Simulation summary

NbTa2Te6 (Cm, monoclinic) (+1.5% isotropic strain within the (100) plane) was studied in PBE+D3(BJ), where its longest distance from Nb to its first shell of neighbours equals 2.898 Å and its strain normal to the (100) plane equals -1.465 %. Nb2TaP3 (Cm, monoclinic) (under uniaxial strain of -4.5% in the [010] direction) was studied in GGA-PBEsol, where its longest distance from Nb to its first shell of neighbours equals 2.526 Å and its mean transverse strain equals 1.557 %.